Calculated properties

## Mg31SnTe24S8 [Cm]
HSEsol results
heat of formation: -1.08 eV/atom

## Ba18Y11BiMo6O54 [P-1]
r2SCAN results
remark: or more
lowest hole effective mass in any crystal direction: 50.00 m₀
maximum eigenvalue of the hole effective-mass tensor: 50 m₀

## Sr3Y8CuF32 [Pm, monoclinic]
r²SCAN0 results
calculated electronic band gap: 6.88 eV

## CaNdNiTaO6 [Pc, monoclinic]
r²SCAN+U results
frequency of the lowest-lying optic mode at the zone centre: 79 1/cm

## Na7Y2(P3O10)(P2O7)2 [P2/c]
r2SCAN results
heat of formation: -2.67 eV/atom

## BaAg2Au3 [P6/mmm]
LDA results
incompressibility: 106 GPa

## Be3N2 [P63/mmc]
HSE06 with spin-orbit coupling where it matters, averaged at 300 K, over all directions results
HSE06 mean hole effective mass mh*: 1.18 m₀

## SnSiF6 [R-3, rhombohedral]
r²SCAN+rVV10 results
heat of formation: -3.05 eV/atom

## CrAs (10-12) [P63/mmc, hexagonal]
r2SCAN results
work function Φ: 4.62 eV

## Mg3Pt5B (001) [Pmc21, orthorhombic]
r2SCAN results
surface formation energy: 1.57 J/m^2

## CaPr2Y2Pt2Bi [I-42m, tetragonal]
r2SCAN results
formation energy ΔEcp relative to the most competing phases: 51 meV per atom
DOS at the Fermi level: 0.88 per eV per atom

## CsCl-type HfPd (210)
r2SCAN results
surface formation energy: 1.85 J/m^2

## Zn9Ge8Ta2O30 [R3]
NEVPT2 results
Ni²⁺ ³T_2 absorption band energy: 1.23 eV
d–d excitation energy to the ³T_1(F) state of nickel(II): 2.06 eV
E(³T_1(P)) of Ni²⁺: 3.60 eV

## Sc6Nb3C8 [P-31m, trigonal]
r2SCAN results
mass per unit volume: 4.91 g/cc
formation energy ΔEcp relative to the most competing phases: 29 meV per atom
cohesive energy per atom: 6.83 eV/atom
DOS at the Fermi level: 0.19 per eV per atom

## Pd3AgAu5 (0001) [P31m, trigonal]
r2SCAN results
surface formation energy: 0.93 J/m^2

## Ni3MnO4 [I4/mmm, tetragonal]
r²SCAN+U results
mass per unit volume: 6.38 g/cc
formation energy ΔEcp relative to the most competing phases: 25 meV per atom